Simulation summary

Within r²SCAN, rhenium at the Σ5 (210)[001] symmetric tilt grain boundary in fcc copper (substitutional at the most open Cu site, one solute per 0.86 nm²) (remark: this method missed its lab check) is found to have an energy change on moving the solute from a substitutional site in bulk Cu to the segregation site of -0.15 eV.
An O atom (bonded to 2 Ga and 1 Zn; 3.73 Å from the defect) at an O vacancy (charge 0; the missing O was bonded to 3 Ga; nearest metals Ga at 1.6 Å, Ga at 1.7 Å, Zn at 3.4 Å, Zn at 3.4 Å and Ga at 3.5 Å) in amorphous Ga-Zn-O with Ga:Zn = 2:1 was studied in r²SCAN (remark: such values missed their lab check; a learned potential made the glass; includes a lasting rearrangement of the glass), where its electric quadrupole coupling constant C_Q of the O-17 nucleus equals 4.74 MHz and its asymmetry parameter η of the electric field gradient tensor equals 0.17.
Within r²SCAN, an O atom (neighbours Ga at 1.91 Å (which has 4 O), Ga at 1.95 Å (4 O), Ga at 2.05 Å (5 O), Ga at 2.23 Å (5 O); 2.84 Å from the defect) at an O vacancy with one H 2.1 Å away (charge -1; as H on metal; the missing O was bonded to 3 Ga; the metals nearest to the vacant site are Ga at 1.7 Å, In at 1.7 Å, Ga at 2.7 Å, Ga at 3.3 Å and Ga at 3.4 Å) in amorphous In-Ga-O with In:Ga = 1:1 (remark: such values missed their lab check; a learned potential made the glass; metals trap two of the electrons, and in HSE06 such forms are almost never as stable as charge +1; includes a lasting rearrangement of the glass) is found to have an electric quadrupole coupling constant C_Q of the O-17 nucleus of 3.51 MHz and an asymmetry parameter η of the electric field gradient tensor of 0.65.
Within optB88-vdW on rev-vdW-DF2 geometries, an ordered monolayer of the phosphonic acid C18H39O3P (R-PO(OH)2 → RPO3H* + H*, R = octadecyl, H* on a surface anion) on bare monoclinic ZrO2(001) (2.48 molecules per nm², 2 per cell) (remark: this kind of calculation missed its lab check; such changes were mostly too negative; the surface may rebuild to a lower form; protons moved, so the layer isn't quite the equation's product; includes a rearrangement of the surface) is found to have a change in work function after coating, taken as the vacuum-level step with band bending neglected of -1.51 eV.
interstitial O near the HfO2/Si(001) interface (0.7 Å into the Si from interface 1, the upper (001) face of Si against HfO2, bonded to 2 Hf + 1 Si at charge 0, bonded to 3 Hf at charge -2) was studied in HISS (remark: one site in one model; one charge is only metastable; includes a wider rearrangement of the stack; its rebonding leaves an atom further out short of a bond; the defect moves or rebonds away from this site; not converged with the cell's size; its depth differs with its charge; the same calculation in HSE06 missed its lab check), where its 0/-1 CTL with respect to the VBM of Si equals 3.03 eV.
N on Ge's site next to a vacancy of Ge in diamond-cubic Ge (Fd-3m) (in its lowest form at each charge) was studied in HSE (remark: the spin is unsure), where its (-1/-2) charge transition level above the VBM at -1.5% hydrostatic volume change equals 0.448 eV, its (-1/-2) charge transition level above the VBM at +1.5% hydrostatic volume change equals 0.460 eV, its ε(-1/-2) − E_VBM at -2% (001) biaxial strain, lowest-energy orientation equals 0.248 eV, its ε(-1/-2) − E_VBM at +2% (001) biaxial strain, lowest-energy orientation equals 0.231 eV, its CTL (-1/-2) from the valence band edge at -1% strain, [110] uniaxial loading, most favourable orientation equals 0.342 eV and its CTL (-1/-2) from the valence band edge at +1% strain, [110] uniaxial loading, most favourable orientation equals 0.415 eV.
Within r²SCAN, an O atom (bonded to 2 In and 1 Ga; 2.82 Å from the defect) at an O vacancy holding one H (charge +1; as H on metal; the missing O was bonded to 4 In; nearest metals In at 2.0 Å, In at 2.2 Å, In at 2.4 Å, In at 2.6 Å and In at 3.3 Å) in amorphous In-Ga-O with In:Ga = 3:1 (remark: such values missed their lab check; a learned potential made the glass) is found to have an electric quadrupole coupling constant C_Q of the O-17 nucleus of 3.68 MHz and an asymmetry parameter η of the electric field gradient tensor of 0.87.
Sc_Si–Mg_Si in 4H-silicon carbide (P63mc) (4H polytype, charge +1, spin 2, on the hexagonal site of Si and the quasi-cubic site of Si, about Cs symmetry, nucleus: Si with 4 C at 1.86 to 1.89 Å, 5.98 Å from the atom with the most spin, mean of 2 alike) was studied in r2SCAN on HSE06 geometries (remark: the ground state is unsure), where its N↑ − N↓ in the atom's Voronoi cell equals 0.002 electrons.
Within RPBE//rev-vdW-DF2, Ru/Si-terminated CsCl-type RuSi(110) precovered with 12.3 F per nm², with Si2H6 adsorbed (A = 0.97 nm²) (remark: the same calculation in rev-vdW-DF2 missed its lab check on clean surfaces; the surface itself rearranges; the layer rearranges into a lower form than its reference; an adsorbed state may be short-lived; it may split as it lands; the layer has a lower arrangement that the search missed; may include a further rebuilding of the surface) is found to have a binding energy to the surface (negative if bound) of 0.20 eV.
An O atom (bonded to 3 In; 2.65 Å from the defect) at an O vacancy holding two H (charge 0; as two H on metals; the missing O was bonded to 1 In and 3 Zn; nearest metals In at 2.0 Å, Zn at 2.1 Å, Zn at 2.1 Å, Zn at 2.3 Å and In at 3.3 Å) in amorphous In-Zn-O with In:Zn = 1:3 was studied in HSE06 on r2SCAN geometries (remark: such values missed their lab check; a learned potential made the glass), where its electric quadrupole coupling constant C_Q of the O-17 nucleus equals 5.11 MHz.
Within r2SCAN on HSE06 geometries, Si_La–N_O in hexagonal lanthana (charge -1, spin 1/2, on the O site with 4 La at a mean 2.39 Å, about C1 symmetry, nucleus: La with 7 O at 2.32 to 2.79 Å, 3.86 Å from the atom with the most spin) (remark: this charge is never the stable one; the cell is far too small for this state) is found to have a N↑ − N↓ in the atom's Voronoi cell of 0.007 electrons.
Within r2SCAN+rVV10 with HSE06 band edges, Ir_Al in tetragonal ordered Ga0.5Al0.5Sb (P-4m2) (chemically ordered alloy) is found to have a lowest stable charge state of -1 e.
P replacing In near the interface of Al2O3 on In-terminated InP(001) (3.0 Å into the InP from interface 1, the upper cation-terminated (001) face of InP against Al2O3, site bonded to 4 P) was studied in HISS (remark: one site in one model; includes a wider rearrangement of the stack; not converged with the cell's size; the same calculation in HSE06 missed its lab check), where its Fermi level position above the InP VBM where the stable charge state changes between +2 and 0 equals 0.73 eV.
Antimony diffusing interstitially in rutile germania (path: the lowest for long-range travel, charge +3) was studied in r²SCAN (remark: not checked against measurements), where its migration energy equals 2.81 eV.
Within RPBE, a supported Bi_5 cluster on W(110) with a half-monolayer (2×1) adlayer of O in 3-fold hollows (most stable configuration found, no reaction with the surface) (remark: the same calculation in r2SCAN+rVV10 missed its lab check; a cluster changed between flat and heaped in this method; the flat form isn't level) is found to have an Eb/n relative to isolated adatoms (positive = attractive) of -0.18 eV, a mean adsorption energy per atom relative to free atoms (positive = exothermic) of 2.16 eV and a binding energy relative to separate adsorbed clusters of 3 and 2 atoms (positive if bound) of -0.67 eV.
the gas-phase silylation Mo((CH3)3CN)2Cl2 + Si2H6 → Mo((CH3)3CN)2(SiH3)Cl + SiH3Cl was studied in ωB97M-V//ωB97X-D3(BJ), where its quantum tunnelling correction factor at 100 °C from the Eckart model for the highest transition state equals 1, its quantum tunnelling correction factor at 200 °C from the Eckart model for the highest transition state equals 1, its quantum tunnelling correction factor at 300 °C from the Eckart model for the highest transition state equals 1 and its quantum tunnelling correction factor at 400 °C from the Eckart model for the highest transition state equals 1.